Calculated properties

Task: estimate the r2SCAN meta-GGA result for Au3Ga2Bi2 (space group C2/m).
Answer: CIELAB lightness L* 84, a* 1, yellowness (b*) 1 and C*_ab 2

Task: estimate the r²SCAN+rVV10 result for K6MoBr12 (space group R-3, #148).
Answer: mean atoms-in-molecules (AIM) basin volume for K 22.3 Å3, mean atoms-in-molecules (AIM) basin volume for Mo 12.6 Å3 and mean atoms-in-molecules (AIM) basin volume for Br 42.1 Å3